{"compound": "SF4 on an otherwise clean Rh(111) surface", "system": "1.01 intact molecules per nm²", "method": "r2SCAN+rVV10", "deformation energy of the surface [eV]": 0.12, "deformation energy of the adsorbate [eV]": 0.66, "interaction energy of the deformed adsorbate and surface [eV]": -2.26, "nonlocal dispersion term of the adsorption energy [eV]": -0.41, "zero-point energy change on adsorption [eV]": -0.01, "highest harmonic wavenumber of the adsorbate [cm-1]": 699}
{"compound": "decomposition of surface-bound CH3CH2CH2CH2 to surface-bound CH3CH2CHCH2 and hydrogen adatom on Ru(0001)", "method": "rev-vdW-DF2", "C-H distance in the transition state (breaking bond) [Å]": 1.50, "magnitude of the transition state's imaginary frequency (rigid slab) [cm-1]": 849, "net Bader charge on the adsorbate in the transition state [e]": -0.25, "zero-point correction to the forward barrier [eV]": -0.13}
{"compound": "amorphous HfO2 with 6.7 OH/nm²", "system": "reaction O-[C5H13O2Si]* + HfCp2Me2 → O-Hf(C5H5)2Me* + [C5H13O2Si]Me* (HfCp2Me2 = bis(cyclopentadienyl)dimethylhafnium) at a full inhibitor layer of trimethoxy(propyl)silane (bound by Si(nPr)(OMe)3 + H* → SiC5H13O2* + CH4O; 2.5 per nm²), less one molecule per cell,, 1.19 nm² supercell", "method": "ωB97M-V//r2SCAN+rVV10", "remark": "not checked against measurements; one patch of a glass that a learned potential made", "reaction energy (from the separated reactants to the adsorbed products) [eV]": -0.48}
{"compound": "clean Si(001)-(2×1) with a subsurface Ge atom under the reaction site", "system": "reaction Si2H6(g) → Si2H5* + H* (dissociative adsorption) at the two atoms of one dimer (bare Si and bare Si), 2.36 nm² surface cell", "method": "transition-state theory on HSE06-D3(BJ)//r2SCAN+rVV10", "remark": "r2SCAN+rVV10 missed its lab check on barriers", "log10 of the rate of crossing the barrier in s⁻¹ (from the gas at 1 Torr, per free site, 600 °C)": 4.3, "log10 of the rate of crossing the barrier in s⁻¹ (from the gas at 1 Torr, per free site, 800 °C)": 3.8, "log10 of the rate of crossing the barrier in s⁻¹ (from the gas at 1 Torr, per free site, 1000 °C)": 3.5, "log10 of the rate constant of crossing the barrier in s⁻¹ (from the adsorbed state, 400 °C)": 10.1, "log10 of the rate constant of crossing the barrier in s⁻¹ (from the adsorbed state, 600 °C)": 10.4, "log10 of the rate constant of crossing the barrier in s⁻¹ (from the adsorbed state, 800 °C)": 10.6}
{"compound": "a-InGaZnO4 (low density, 4.75 g/cc)", "system": "O atom (bonded to 1 In and 2 Zn; 3.28 Å from the defect) at interstitial H (charge +1; as a hydroxyl; nearest metals In at 2.6 Å, In at 2.6 Å, In at 3.0 Å, Ga at 3.0 Å and Zn at 3.3 Å)", "method": "LAK on r2SCAN geometries", "remark": "such values missed their lab check; a learned potential made the glass", "quadrupole coupling C_Q of ¹⁷O [MHz]": 4.36}
{"compound": "cubic yttria", "space_group": "Ia-3", "system": "diffusion of interstitial boron, path: the lowest for long-range travel, charge +3", "method": "hybrid DFT (HSE06)", "remark": "not checked against measurements", "migration barrier [eV]": 2.27}
{"compound": "amorphous In-Ga-Zn-O (In:Ga:Zn = 3:1:2)", "system": "O atom (bonded to 3 In and 1 Zn at 2.14 to 2.21 Å), undefected host, quenched structure no. 4", "method": "DFT (r2SCAN)", "remark": "such values missed their lab check; a learned potential made the glass", "quadrupole coupling C_Q of ¹⁷O [MHz]": -2.79, "field-gradient asymmetry η": 0.77}
{"compound": "amorphous SiO2 with 4.1 OH/nm²", "system": "dichlorobis(cyclopentadienyl)hafnium adsorbed on a full inhibitor layer of acetic acid (bound by AcOH + OH* → C2H3O2* + H2O; 3.4 per nm²), less one molecule per cell,, 1.45 nm² supercell", "method": "transition-state theory on optB88-vdW//r2SCAN+rVV10", "remark": "not checked against measurements; one patch of a glass that a learned potential made; the slab has a lower form; with estimated vibrations", "Arrhenius activation energy of molecular desorption (250 °C) [eV]": 1.09, "log10 of the rate constant of molecular desorption in s⁻¹ (150 °C)": 4.6, "log10 of the rate constant of molecular desorption in s⁻¹ (250 °C)": 7.1, "log10 of the rate constant of molecular desorption in s⁻¹ (350 °C)": 8.8}